First-principles data

LAK run on PtPdNi2Si2 in P4mm, neutral Pd-on-Si antisite (next to 4 Ni, 4 Pd and 1 Pt), 24-atom cell finished: density of states within about 0.4 eV of the Fermi level = 0.477 states/eV per atom
mBEEF run on trigonal Mg2SrP2 (11-20) surface in P-3m1, no. 164, thickness t = 6.4 Å (remark: doubtful: it includes the strain energy of another functional's geometry) finished: surface energy = 0.96 J/m²